Calculated properties

Within r²SCAN, La$_4$BaO$_6$ in Cmcm, orthorhombic is found to have a contrast of the reflectance between polarisations at 633 nm of 27 points, a mean ε2 of the transitions between bands from 800 to 2500 nm of 10.1, a mean absorption of a small sphere in water from 700 to 1350 nm of 25.0 μm² per μm³ and a mean absorption of a small sphere in water from 400 to 700 nm of 11.3 μm² per μm³.

BiTl in Pmma, orthorhombic was studied in r2SCAN+rVV10, where its volume equals 31.5 Å³/atom.

MgSi$_2$P$_2$Cl$_2$ in R$\bar{3}$m, rhombohedral was studied in HSE, where its computed least direct gap equals 3.01 eV.

Within r²SCAN, HgSiSe$_3$ in C222$_1$, orthorhombic is found to have a shear modulus of 14 GPa and a Young's modulus of 35 GPa.

Within r2SCAN+U, MnV2F6 in C2/m (temperature: 300) (remark: without scattering by spins) is found to have a lattice thermal conductivity in its best direction at 300 K by the Boltzmann equation in r2SCAN+U of 13.48 W/(m K), a mean lattice thermal conductivity with one isotope of each element at 300 K by the Boltzmann equation in r2SCAN+U of 7.96 W/(m K), a lattice thermal conductivity along a at 300 K by the Boltzmann equation in r2SCAN+U of 5.88 W/(m K), a lattice thermal conductivity along b at 300 K by the Boltzmann equation in r2SCAN+U of 13.48 W/(m K) and a lattice thermal conductivity along c at 300 K by the Boltzmann equation in r2SCAN+U of 4.87 W/(m K).

Within HSE, CsDySb2TeSe4 in Pnma (remark: 4f levels left out) is found to have a computed band gap of 1.33 eV.

Within AMSET without the carriers' screening of phonons (r2SCAN's bands fitted to HSE06's, with spin-orbit coupling), SbAsTe$_3$ in C2/m, monoclinic is found to have a Seebeck coefficient with 10¹⁹ electrons per cm³ at 600 K by AMSET of -330 μV/K, a rate at which polar phonons scatter electrons in the pure crystal at 600 K of 71.4 per ps, a share of polar phonons in the pure crystal's scattering of electrons at 600 K of 86 % and a conductivity with 10¹⁹ electrons per cm³ at 600 K by AMSET of 146 S/cm.

Within r²SCAN, TiHgCu$_2$Te$_4$ in P$\bar{4}$2m, tetragonal is found to have a shear modulus of 17 GPa and a Young's modulus of 42 GPa.

Al$_5$Bi$_3$O$_{12}$ in Ia$\bar{3}$d, cubic was studied in r²SCAN, where its lattice thermal conductivity along a at 300 K by the Boltzmann equation in r2SCAN equals 2.19 W/(m K), its lattice thermal conductivity along b at 300 K by the Boltzmann equation in r2SCAN equals 2.19 W/(m K), its lattice thermal conductivity along c at 300 K by the Boltzmann equation in r2SCAN equals 2.19 W/(m K), its free path beyond which half of the heat is carried at 300 K by the Boltzmann equation in r2SCAN equals 12.7 nm, its mean lattice thermal conductivity with one isotope of each element at 300 K by the Boltzmann equation in r2SCAN equals 2.20 W/(m K) and its share of the heat-carrying phonons' scattering that is by four-phonon collisions at 300 K by the Boltzmann equation in r2SCAN equals 20.3 %.

Sc$_3$CaO$_5$ in Cmcm, orthorhombic was studied in r²SCAN, where its shear modulus equals 90 GPa and its Young's modulus equals 228 GPa.

Within r²SCAN, vysotskite (palladium sulfide) in P4$_2$/m, tetragonal is found to have a lattice thermal conductivity in its best direction at 300 K by the Boltzmann equation in r2SCAN of 23.61 W/(m K).

Ba2Hf2Si3O12 in P213 was studied in HSE, where its computed band gap equals 6.23 eV.